Q: What does SevenNet-0 (machine-learned potential) give for Li2Al2SeTe3 in C2?
A: The compression modulus is 27 GPa.

Q: What does DFT-r2SCAN give for In2Ga2BAs5 in R3m (-3% (0001) biaxial strain)?
A: The lattice parameter a is 3.901 Å, the cell parameter along the c axis is 50.53 Å, the mass per unit volume is 5.643 g/cm³, the average nearest-neighbor distance is 2.360 Å, the d_min(As–first shell) is 2.055 Å and the longest As bond length in the first coordination shell is 2.629 Å.

Q: What does SCAN give for MoReS4 in P-6m2 (at 1 GPa)?
A: The total magnetic moment per atom is 0.12 μ_B/atom.

Q: What does DFT (LDA) give for In5NSb4 in R3m?
A: The electronic density of states near the Fermi level (within about 0.2 eV) is 0.174 states/eV per atom.

Task: estimate the SevenNet-0 (machine-learned potential) result for Ta7Mo in P4/mmm (+1% biaxial strain in the (001) plane).
Answer: strain-induced change in total energy 1.477 meV per atom and mean in-plane stress σ∥ (positive = tensile) 1.295 GPa

Q: What does DFT-PBEsol give for MnTiCl6 in R-3?
A: The maximum site-projected spin moment is 4.158 μ_B.

Task: estimate the DFT-HSE06 result for ZrScTi2V2Ru2 in P-4m2.
Answer: electronic density of states near the Fermi level (within about 0.4 eV) 0.315 states/eV per atom and maximum site-projected spin moment 2.596 μ_B

Task: estimate the BEEF-vdW result for YFeO3 in P4mm (remark: not the ground state; doubtful: it includes the strain energy of another functional's geometry).
Answer: formation energy from the elements -2.29 eV per atom

Q: What does WC give for LiMnBi in P4/nmm (remark: not the ground state)?
A: The total magnetic moment per atom is 1.44 μ_B/atom.

Task: estimate the DFT (LDA) result for AuS2Cl in C222_1.
Answer: E_onset (α = 10 μm⁻¹) 1.289 eV, reflectance (589 nm) 46.25 %, refractive index n (λ = 589 nm) 2.849, extinction coefficient κ (λ = 589 nm) 2.527, refractive index n (λ = 193 nm) 1.985 and extinction coefficient κ (λ = 193 nm) 1.433

Q: What does DFT-HSE06 give for zircon-type scandium vanadate in I4_1/amd (+3% (110) biaxial strain)?
A: The strain perpendicular to the (110) plane is -3.453 %.

Q: What does r2SCAN+rVV10 give for LiYTi2O6 in R3 (remark: doubtful)?
A: The orientationally averaged effective hole mass (harmonic average) is 6.098 m₀.

Task: estimate the TASK result for Ag2MgGeS4 in I-42m.
Answer: orientationally averaged effective hole mass (harmonic average) 3.295 m₀

Q: What does HSE03 give for BaSr3Pd in I4mm?
A: The softest optical mode frequency at q = 0 (negative if unstable) is 54.87 cm^-1.

Task: estimate the PBEsol+D3 result for CSe2 in Cmce.
Answer: orientationally averaged effective hole mass (harmonic average) 1.106 m₀

Task: estimate the MACE-MPA-0 (machine-learned potential) result for Y3AsOS2 in C2/m.
Answer: softest optical mode frequency at q = 0 (negative if unstable) 62.12 cm^-1

Task: estimate the DFT (LDA) result for SbI5 in P-1 (6 GPa).
Answer: electronic density of states near the Fermi level (within about 0.4 eV) 0.691 states/eV per atom

Q: What does r2SCAN+rVV10 give for W2TiMoS8 in P3m1 (-1.6% biaxial strain in the (0001) plane)?
A: The volume is 17.9 Å3/atom.

Q: What does WC give for Cu2ZnSnS4 in I-4?
A: The calculated band gap Eg is 0.42 eV.

Q: What does TM give for SrMgLiSi2 in P4_2/mmc?
A: The formation energy from the elements is -0.39 eV per atom.

Q: What does HSE06+D3 give for Hf4SnS6Se4 in P3m1 (at 0.5 GPa)?
A: The volume is 23.5 Å3/atom.

Task: estimate the vdW-DF2 result for ScNb4Fe5 in P4/mmm.
Answer: electronic density of states near the Fermi level (within about 0.2 eV) 0.853 states/eV per atom, near-EF spin polarization 59.34 % and maximum site-projected spin moment 1.095 μ_B

Task: estimate the WC result for NaLaRuH6 in F-43m.
Answer: orientationally averaged effective hole mass (harmonic average) 2.816 m₀

Q: What does DFT-r2SCAN give for BaTl2Se2O8 in R-3m?
A: The calculated lowest direct bandgap is 4.553 eV.